Within r²SCAN, calcium tellurate (P2/c) is found to have a clamped-ion permittivity ε_∞ computed with the r2SCAN functional of 3.52.
BiSc3(BO3)4 (R3) was studied in r²SCAN, where its clamped-ion permittivity ε_∞ computed with the r2SCAN functional equals 3.81.
Pb2UO5 (C2/c) was studied in r²SCAN, where its clamped-ion permittivity ε_∞ computed with the r2SCAN functional equals 5.29.
CdSc2Se4 (Fd-3m) was studied in r²SCAN, where its clamped-ion permittivity ε_∞ computed with the r2SCAN functional equals 7.61.